Computed values

Crystal	Space group	System	Method	Remark	Result	expt.
VSnS2Se2	No. 6	-	PBE+D3(BJ)	-	computed band gap E_g 0.00 eV	-
IrCo	R-3m	(11-20) surface, 7.8 Å film	DFT-PBE	doubtful	work function Φ 4.26 eV	-
B11 TiAu	-	Nb atom occupying a Ti lattice site, substitution level 1/16	DFT-r2SCAN	-	electronic density of states near the Fermi level (within about 0.4 eV) 0.548 states/eV per atom	-
ordered InSb0.25As0.75	No. 215	-	r²SCAN+D4	-	formation energy per atom -0.32 eV per atom	-
Ga3AsSb2	No. 156	N atom occupying an As lattice site, substitution level 1/4	DFT-PBE	-	substitution energy 2.01 eV	-
Ag2NiSn	No. 31	-	PET-OMat-S (machine-learned potential)	-	formation energy per atom 0.04 eV per atom	-
ordered Ga0.25Al0.75N	No. 156	neutral Ga vacancy defect, referenced to the elemental phases, 32 atoms per supercell, biaxial ε_∥ = +3% in (0001)	PET-OMat-S (machine-learned potential)	-	formation enthalpy 6.97 eV	-
Hf3InN4	Pm-3m	-	WC	-	electronic density of states near the Fermi level (within about 0.4 eV) 0.274 states/eV per atom	-
L12 Zr3Al	-	(111) slab, 5.1 Å thick film	PET-OMAD-S (machine-learned potential)	-	surface formation energy 1.62 J m-2	-
MgGe2ZnO4	No. 65	-	RPBE	doubtful: it includes the strain energy of another functional's geometry	formation energy per atom -1.08 eV per atom	-
InGa3AlAs5	No. 8	-	PET-OMAD-S (machine-learned potential)	without LO-TO splitting	highest Γ-point phonon frequency 347 1/cm	-
ordered Mg0.5Zn0.5O	No. 12	neutral Zn vacancy defect, 48 atoms/cell	DFT-r2SCAN	doubtful	net spin magnetization integrated over the cell 2 μB	-
HfS2	-	sheet	PET-MAD-S 1.6 (machine-learned potential)	-	mean in-plane stiffness (2D Young's modulus) 71.40 N/m	-
rock-salt sodium hydride	-	(001) slab, 21.5 Å thick film	rSCAN	doubtful: it includes the strain energy of another functional's geometry	surface formation energy 0.24 J m-2	-
aluminium arsenide	-	(110) slab, 6.1 Å thick film	DFT-PBE	-	IP 5.36 eV	AlAs (F-43m): ionisation energy 6 eV
SnCSi	No. 156	(11-20) slab, 3.6 Å thick film	DFT-HSE06	-	computed band gap E_g 1.77 eV	-
MnFe2Ni3	No. 47	(110) slab, 6.1 Å thick film	DFT-PBEsol	-	total magnetic moment per atom 1.84 μB per atom	-
Ru2Ni	No. 164	-	DFT (LDA)	-	electronic density of states near the Fermi level (within about 0.4 eV) 1.287 states/eV per atom	-
CoCuSi2	No. 26	-	PET-OMat-S (machine-learned potential)	doubtful: it relaxed to a cell whose proportions differ from the given one's by over 8%	Voigt–Reuss–Hill shear modulus 59.26 GPa; VRH-averaged elastic modulus E 156.3 GPa	-
ordered WS1.75Te0.25	No. 156	Sc atom occupying a W lattice site (site 4 of 4), substitution level 1/12	PBE+D3(BJ)	-	substitution energy -0.24 eV	-
barium hydride chloride	-	(100) slab, ~9 Å thick, outermost Ba replaced by Pb	DFT-PBE	-	conduction band minimum below the vacuum level 2.72 eV	-
NiPS3	C2/m	neutral S-on-P antisite, 30-atom cell, from the pure elements	DFT-PBE	doubtful: it includes the strain energy of another functional's geometry	formation enthalpy 2.12 eV	-
tetragonal thallium indium selenide	-	(101) slab, 5.2 Å thick film	HSE06@PBE	-	conduction band minimum below the vacuum level 3.03 eV	-
TlInP2S7	No. 5	-	DFT-PBE	-	Voigt–Reuss–Hill shear modulus 6.73 GPa; VRH-averaged elastic modulus E 17.21 GPa	-